First-principles data

formula	space group	system	method	average volume per atom [Å^3/atom]
TiTaW2	Pmmm, orthorhombic	-	PET-OMAD-S (machine-learned potential)	16.1
ZrTi2TaSi8	Pmm2, orthorhombic	-	MACE-MPA-0 (machine-learned potential)	15.0
SrCaHfZrO6	F-43m, cubic	-	MACE-MPA-0 (machine-learned potential)	14.3
antiperovskite Sc3AlC	Pm-3m, cubic	-	LDA	17.4
Ag4In	P-6m2, hexagonal	(0001) in-plane biaxial strain of +3.6%	PBEsol	18.7
TiNbW2Co8	P3m1, trigonal	-	PBEsol	11.8
ZrTiMoC	P-6m2, hexagonal	-	LDA	14.2
TaW3Si3Ge	Pmm2	-	PBEsol	15.0
MgCdPb2O4	I4mm, tetragonal	(001) in-plane biaxial strain of +0.8%	rVV10	18.4
Ti2CoCu	P4/mmm, tetragonal	-1% [100] uniaxial strain	PBEsol	13.2
PbCdSeTe	R3m, rhombohedral	-	PBEsol	27.4
SiGe2N4	R3m, rhombohedral	-	PBEsol	9.4